A top Zr atom (originally bonded to 6 F) carrying 4 OH (the surface has 4 F fewer) on beta-ZrF4 (100) (A = 1.54 nm² per surface cell) was studied in r2SCAN+rVV10, where its Bader charge of the Zr atom equals 2.79 e, its total net charge on the ligands (Bader) equals -2.54 e, its Δz(Zr), outward positive equals 0.10 angstrom, its shortest zirconium–surface bond length equals 2.10 angstrom and its number of surface bonds retained by the Zr atom equals 2.
The added Zr atom (originally bonded to 6 F) carrying 2 CF3COO (the surface has 2 F fewer) on β-ZrF4(100) with one added ZrF4 unit (1.54 nm² cell) was studied in r2SCAN+rVV10, where its Bader charge of the Zr atom equals 2.87 e, its total net charge on the ligands (Bader) equals -1.35 e, its Δz(Zr), outward positive equals -0.06 angstrom, its shortest zirconium–surface bond length equals 2.07 angstrom and its number of surface bonds retained by the Zr atom equals 4.
Within r2SCAN+rVV10, a top Zr atom (originally bonded to 6 F; already out on the surface, 6.4 Å from its lattice site) carrying 2 acnac (the surface has 2 F fewer; acnac = 4-iminopent-2-en-2-olate) on fluorinated (-111) surface of monoclinic ZrO2 with 18.0 F atoms per nm² (surface: rebuilt, cell area: 1.33 nm²) (remark: includes a rearrangement of the surface; the surface has many rebuilt forms, and lower ones may exist; the surface is metastable, as it has a lower form) is found to have a Bader charge of the Zr atom of 2.71 e, a total net charge on the ligands (Bader) of -0.98 e, a Δz(Zr), outward positive of -0.10 angstrom, a shortest zirconium–surface bond length of 2.18 angstrom and a number of surface bonds retained by the Zr atom of 3.